First-principles data

r²SCAN gives NiTiSi4 (Amm2) (at a pressure of 2.5 GPa) (remark: doubtful: the average over energy may be far from the value at the Fermi level itself, and can even change the other way) a D(E) averaged from about 0.2 eV below to about 0.2 eV above E_F of 0.511 states/eV per atom.
HSE06@PBE gives CdZnTe2 (Cm) (-3% biaxial strain in the (001) plane) a calculated direct band gap of 1.627 eV.
MEAM (force field) predicts that Cu4Co3 (R-3m) (remark: without LO-TO splitting) has a highest-frequency Γ mode without LO–TO splitting of 231 cm^-1.
DFT-LDA predicts that CoAlRuTa (Pmmm) has a net spin moment of 0.08 Bohr magnetons per atom.